Simulation summary

[HSE06] Al₃AsP₂ (space group I4̄m2): theoretical band gap = 2.23 eV
[HSE06@PBE] BaBiCl₈La (space group C2), uniaxially strained by -1% along [010]: theoretical band gap = 4.51 eV